* 4H-silicon carbide, defect pair of a B-on-Si substitution and a Mg-on-Si substitution, 4H polytype, charge -2, spin 1/2, on the quasi-cubic site of Si and the quasi-cubic site of Si, about C1 symmetry, nucleus: Si with 4 C at 1.87 to 1.90 Å, 1.87 Å from the atom with the most spin: r²SCAN on HSE06 geometries (remark: the isotropic part lacks core polarization) ²⁹Si isotropic hf coupling (Axx + Ayy + Azz)/3 30.6 MHz, A_dip(²⁹Si) (A∥ = A_iso + 2A_dip) 0.73 MHz
* silicon-I, defect pair of substitutional Au and a vanadium interstitial, charge +2, spin 1, about C2v symmetry, nucleus: Si with 4 Si at 2.35 to 2.41 Å and 1 V at 2.75 Å, 2.75 Å from the atom with the most spin: PBEsol on HSE06 geometries (remark: the isotropic part lacks core polarization) ²⁹Si isotropic hf coupling (Axx + Ayy + Azz)/3 -0.75 MHz, A_dip(²⁹Si) (A∥ = A_iso + 2A_dip) -4.99 MHz